low-density amorphous InGaZnO4 (4.75 g/cm³), In atom (with a share of the trapped electrons; neighbours O at 2.11, 2.15, 2.20 and 2.24 Å; nearest metal Ga at 2.88 Å; 1.74 Å from the defect) at an O vacancy (charge 0; the missing O was bonded to 2 In and 1 Ga; nearest metals Ga at 1.4 Å, In at 1.7 Å, In at 2.3 Å, Ga at 3.3 Å and Zn at 3.8 Å) by r2SCAN (remark: not checked against measurements; a learned potential made the glass; with the core hole its sign may differ) -> initial-state In 1s core-level shift (CLS) from the mean In binding energy in the defect-free film 0.17 eV, defect-induced initial-state shift in the In 1s binding energy of the same atom 0.45 eV